First-principles data

At the scalar-relativistic r²SCAN level, a free pair of neutral sodium and xenon atoms (lowest electronic state found, relative to the separate atoms) (remark: not checked against measurements) shows an interaction energy (0.2 Å apart) of 10457.8 eV, an interaction energy (0.25 Å apart) of 6451.8 eV, an interaction energy (0.3 Å apart) of 4294.5 eV, an interaction energy (0.4 Å apart) of 2127.8 eV, an interaction energy (0.45 Å apart) of 1540.5 eV and an interaction energy (0.5 Å apart) of 1143.2 eV.
According to r²SCAN on r²SCAN+rVV10 geometries, intact adsorbed GaEt3 on amorphous Si3N4 with 4.3 NH2 and 4.3 NH per nm² (coverage 0.86 per nm²) (remark: one small patch, and a learned potential made the glass; the surface is metastable, as it has a lower form) has a shift of the vacuum level by the adsorbate (relative to the adsorbate-free surface) of 0.79 eV.
According to ωB97X-D3(BJ), gaseous CuF2⁺ (triplet, cation of: copper difluoride) (remark: a ground state's spin is unsure) has a zero-point energy of 0.087 eV.
According to DFT-r2SCAN, an O atom (bonded to 2 In and 1 Ga; 3.72 Å from the defect) at interstitial H (charge +1; as a hydroxyl; nearest metals Ga at 2.4 Å, Zn at 2.5 Å, Zn at 2.6 Å, Zn at 2.8 Å and Ga at 2.9 Å) in amorphous indium gallium zinc oxide with an atomic ratio of In:Ga:Zn = 1:1:2 (remark: not checked against measurements; a learned potential made the glass; without the cell's charged background, about 0.2 eV higher per unit of positive charge; with the core hole its sign may differ) has an initial-state O 1s binding-energy shift (relative to its element's mean in the defect-free film) of 0.08 eV and an initial-state O 1s binding-energy shift (relative to the same atom without the defect) of -0.01 eV.
According to ωB97X-D3(BJ), the product complex of the gas-phase ligand exchange TaF5 + AlH3 → TaHF4 + AlH2F (singlet) has an entropy at 298 K and 1 bar relative to the separated reactants of -145.0 J/(mol K), a F-Al distance (additional bond between the two reactants) of 1.83 Å, a F-Al Mayer bond order (additional bond between the two reactants) of 0.56 and a total Hirshfeld charge on the first reactant's atoms of -0.06 e.
According to LAK with a full core hole on r²SCAN geometries, an O atom (of a hydroxyl; neighbours In at 2.15 Å (which has 6 O), In at 2.25 Å (6 O), In at 2.51 Å (6 O); H at 0.991 Å; 0.99 Å from the defect) at interstitial H (charge +1; as a hydroxyl; nearest metals In at 2.5 Å, In at 2.7 Å, Ga at 2.7 Å, Ga at 2.9 Å and In at 3.1 Å) in InGaZnO4 in the amorphous phase (1 eV broadening, energy scale calibrated to ZnO's measured peak) (remark: not checked against measurements; a learned potential made the glass) has a peak cross-section of the O K-edge absorption (1st of 3 peaks) of 1.15 Mb, a peak cross-section of the O K-edge absorption (2nd of 3 peaks) of 0.93 Mb and a peak cross-section of the O K-edge absorption (3rd of 3 peaks) of 1.17 Mb.
According to optB88-vdW//rev-vdW-DF2, BHN(CH3)2/Mo(110) (remark: the same calculation in rev-vdW-DF2 missed its lab check) has a formation energy (against BH3(g), NH3(g), CH4(g) and H2(g)) of -1.47 eV.
At the DFT-r2SCAN level, interstitial Pt in zinc-blende SiGe (space group F-43m) (an ordered alloy, in the lowest form on its migration path) (remark: not checked against measurements) shows a lowest principal value of the elastic dipole (positive if it expands the crystal) (charge 0) of 8.1 eV, a middle principal value of the elastic dipole (positive if it expands the crystal) (charge 0) of 8.4 eV and a highest principal value of the elastic dipole (positive if it expands the crystal) (charge 0) of 8.4 eV.
According to scalar-relativistic LDA, a free pair of neutral oxygen and antimony atoms (lowest electronic state found, relative to the separate atoms) (remark: not checked against measurements) has an interaction energy (1.1 Å apart) of 36.91 eV, an interaction energy (1.2 Å apart) of 19.06 eV, an interaction energy (1.3 Å apart) of 7.956 eV, an interaction energy (1.4 Å apart) of 1.271 eV, an interaction energy (1.5 Å apart) of -2.588 eV and an interaction energy (1.6 Å apart) of -4.667 eV.
At the r²SCAN+rVV10//rev-vdW-DF2 level, bromine adatom layer on the silicon-terminated Mo5Si3(110) surface (1.01 nm² cell) (remark: not checked against measurements) shows a mean formation energy per adsorbate (8.0 per nm², against Br2(g)) of -1.78 eV and a mean formation energy per adsorbate (9.0 per nm², against Br2(g)) of -1.63 eV.
According to rev-vdW-DF2, the band of the O-H stretch of hydrogen-bonded OH2 bonded to Ga (the 5th highest in wavenumber of 5 such; one mode per cell) on GaN(0001) with H2O on one quarter of the topmost Ga atoms and OH on all the others (1.0 nm² cell) (remark: not checked against measurements; the slab has an unscreened polarization field) has an infrared intensity (per cell, field normal to the surface) of 1.3 km/mol.
According to DFT-HSE06, Si on Al's site in ScAl7N8 (space group Cm) (an ordered alloy, on the 4b site with 4 N neighbours at a mean 1.89 Å, with the pure elements as reservoirs) (remark: a lower state may be missing; not checked against measurements) has a formation energy with Fermi level in mid gap of 0.41 eV, a most stable charge with Fermi level in mid gap of 1 e, a formation energy with Fermi level at valence band top (charge +1) of -2.28 eV, a formation energy with Fermi level at valence band top (charge 0) of 2.88 eV and a formation energy with Fermi level at valence band top (charge -1) of 8.12 eV.
At the RPBE-D3//r²SCAN+rVV10 level, SF4/hydroxylated m-HfO2(-111), OH density 2.3 nm⁻² terminal and 2.3 nm⁻² bridging (coverage 0.76 per nm², reacted: split into SF3 (on O) and F (on Hf), 1 S-F bond opened) (remark: not checked against measurements; other products may be lower) shows a reactive adsorption energy from the gas (negative if exothermic) of -1.17 eV.
At the transition-state theory on rev-vdW-DF2//r²SCAN+rVV10 level, the reaction MoF6 → MoF5* + F* on Al2O3 (amorphous, 7.2 surface F per nm²) (1.11 nm² cell, gas at 10 Pa) (remark: this method missed its lab check on sticking probabilities; a lower, reacted state exists; includes a rearrangement of the surface; one patch of a glass that a learned potential made; the product can fall back, so it assumes a further step that takes 1 s; the slab has a lower form) shows a log10 of the net rate per site in s⁻¹, ignoring competing reactions (150 °C) of 2.3, a log10 of the net rate per site in s⁻¹, ignoring competing reactions (250 °C) of 2.1, a log10 of the net rate per site in s⁻¹, ignoring competing reactions (350 °C) of 0.6 and a log10 of the net rate per site in s⁻¹, ignoring competing reactions (450 °C) of -1.2.
At the HSE06 ΔSCF on r²SCAN+rVV10 geometries level, a C atom (in a molecule with no bond to the surface; bonded to O and Co; one of 2 alike) of intact adsorbed CoCp(CO)2 on α-cristobalite SiO2(101) with 4.9 single silanols per nm² (coverage 0.61 per nm²) (remark: its lab check passed, but had no case like this) shows a core-level C 1s binding energy (from the vacuum level of the adsorbate-free surface, calibrated to one measured line) of 293.60 eV.
At the rev-vdW-DF2 level, a vacancy of Se beside a vacancy of Se across the layer in free-standing monolayer GeSe (puckered) (remark: the same atoms are lower as another defect; such values missed their lab check) shows a transition level above valence band (0/-1) of 1.10 eV, a transition level below conduction band (0/-1) of 0.09 eV and a transition level relative to the vacuum level (0/-1) of -3.61 eV.